Calculated properties

1. V$_5$Mo$_4$ [No. 139], (110) face, 19.3 Å film: r²SCAN electronic density of states near the Fermi level (within about 0.2 eV) 0.923 states/eV per atom
2. SrPt2CuSi2, (10-10) film, about 11 Å thick (on the ordered crystal's own axes), with Co for the outermost Pt: HSE12 electronic density of states near the Fermi level (within about 0.2 eV) 0.273 states/eV per atom, maximum local spin moment 1.933 μ_B
3. MgLa$_2$ [No. 123], (110) face, 5.3 Å film: HSE06 electronic density of states near the Fermi level (within about 0.2 eV) 1.291 states/eV per atom
4. CoPt$_3$ [No. 123]: mTASK electronic density of states near the Fermi level (within about 0.2 eV) 0.784 states/eV per atom, mean carrier speed at the Fermi energy 5.158 10⁵ m/s, spin polarization near E$_F$ -50.22 %, maximum local spin moment 2.346 μ_B; vs experiment: CoPt3 (Cu3Au type, Pm-3m): ordered moment = 1.64 μB (for Co, atomically ordered)
5. Pt$_2$AuZn$_6$ [No. 12], (010) face, 5.7 Å film: HSE12s (remark: doubtful) electronic density of states near the Fermi level (within about 0.2 eV) 0.323 states/eV per atom
6. MoPt$_5$ [No. 189]: r2SCAN+SOC electronic density of states near the Fermi level (within about 0.2 eV) 1.060 states/eV per atom
7. VRuIrGa [No. 216], (110) face, 4.2 Å film: PBEsol electronic density of states near the Fermi level (within about 0.2 eV) 0.633 states/eV per atom
8. Ti$_3$VCN$_3$ [No. 160], (11-20) face, 4.4 Å film: r2SCAN+D3(BJ) electronic density of states near the Fermi level (within about 0.2 eV) 0.510 states/eV per atom